Formula & Space group & System & Functional & Remark & Result \\
\hline
gas-phase reaction AgCp → Ag + Cp & - & - & a collision-limit estimate on r²SCAN-D4//PBE0-D3(BJ) & not checked against measurements & log10 of an upper bound on the high-pressure rate constant in s⁻¹ at 200 °C 0.1; log10 of an upper bound on the high-pressure rate constant in s⁻¹ at 300 °C 2.9; log10 of an upper bound on the high-pressure rate constant in s⁻¹ at 400 °C 4.9 \\
Ni migration along a Σ3 [1$\bar{1}$0](111) symmetric tilt boundary of bcc-W & - & - & RPBE & the same calculation in r2SCAN missed its lab check & activation energy for diffusion along [1$\bar{1}$0] (including any defect formation energy) 2.40 eV; activation energy for diffusion along [11$\bar{2}$] (including any defect formation energy) 2.40 eV; activation energy in the easiest direction minus the bulk value -2.13 eV; activation energy in the easiest direction minus the bulk value, plus the segregation energy -3.82 eV \\
amorphous In-Ga-Zn oxide (In:Ga:Zn = 1:3:6) & - & O atom (bonded to 1 Ga and 3 Zn; 3.84 Å from the defect) at an O vacancy holding one H (charge +1; as H on metal; the missing O was bonded to 1 In, 1 Ga and 1 Zn; nearest metals Ga at 2.0 Å, Zn at 2.3 Å, In at 2.7 Å, Zn at 3.3 Å and Zn at 3.5 Å) & HSE06 on r²SCAN geometries & such values missed their lab check; a learned potential made the glass; includes a lasting rearrangement of the glass & oxygen-17 quadrupolar coupling C_Q -1.19 MHz \\
Ru$_2$Al$_3$ intermetallic & I4/mmm & Cu-on-Ru substitution & RPBE + defect scattering theory & not checked against measurements & direction-averaged residual resistivity per atomic percent in the dilute limit 17.8 μΩ cm per at.% \\
clean (100) surface of TiN & - & C atom (in C9H24HfN3; bonded to 2 H, N and C; one of 3 alike) of the adsorbed product of the step Hf(NEtMe)4 → Hf(NEtMe)3* + NEtMe*, coverage 0.86 per nm² & PBEsol ΔSCF on r²SCAN+rVV10 geometries & its lab check passed, but had no case like this; the product may have lower forms; the hole is probably overscreened in this small cell & C 1s binding energy (referenced to the Fermi level, calibrated to one measured line) 286.56 eV \\
clean (110) surface of RuAl & - & surface Ru atom (bonded to H, 6 Al and 4 Ru; level with the adsorbate-free surface's top heavy atom; one of 2 alike) beside reacted SiH3(NMe2) (split into C2H7NSi (on Al and Ru) and 2 × H (on Ru)), coverage 1.00 per nm² & r²SCAN+rVV10 & other products may be lower & Ru–H bond length 1.86 Å; shortest Ru–Al bond 2.56 Å; longest Ru–Al bond length 2.61 Å; shortest Ru–Ru bond 2.93 Å; maximum Ru–Ru bond length 3.01 Å \\
amorphous In-Ga-Zn oxide (In:Ga:Zn = 5:1:3) & - & O atom (bonded to 2 In and 2 Zn; 3.31 Å from the defect) at an O vacancy holding two H (charge 0; as two H on metals; the missing O was bonded to 2 In and 1 Zn; nearest metals In at 2.1 Å, In at 2.1 Å, Zn at 2.2 Å, In at 3.2 Å and Zn at 3.2 Å) & DFT-r2SCAN & such values missed their lab check; a learned potential made the glass; the sign means little, as η is near 1 & oxygen-17 quadrupolar coupling C_Q 2.21 MHz; asymmetry parameter η of the electric field gradient tensor 0.96 \\
(101) surface of α-cristobalite SiO$_2$ with a single-silanol density of 4.9 nm⁻² & - & etch step (*O)3Si(OCH3) + HCl(g) → (*O)2SiCl(OCH3) + *OH (HCl breaking the Si-O back bond), 1.63 nm² cell & transition-state theory on RPBE//r²SCAN+rVV10 & r2SCAN+rVV10 missed its lab check on barriers & common logarithm of the rate in s⁻¹ per empty site for crossing the barrier from the gas at 1 Torr and 25 °C -26.3; common logarithm of the rate in s⁻¹ per empty site for crossing the barrier from the gas at 1 Torr and 250 °C -14.0; common logarithm of the rate in s⁻¹ per empty site for crossing the barrier from the gas at 1 Torr and 600 °C -7.4 \\